KPt2Se3 (R-3m) by r2SCAN → min. optical phonon freq. at Γ (imag. as negative) 52.20 cm⁻¹, directionally averaged lattice thermal conductivity κ$_{L}$ at room temperature 2.942 W m⁻¹ K⁻¹, κ$_{ph}$(300 K) perpendicular to the c axis 4.096 W m⁻¹ K⁻¹, c-axis κ$_{lat}$ at room temperature 0.635 W m⁻¹ K⁻¹, mean κ$_{lat}$ of the monoisotopic crystal at room temperature 3.007 W m⁻¹ K⁻¹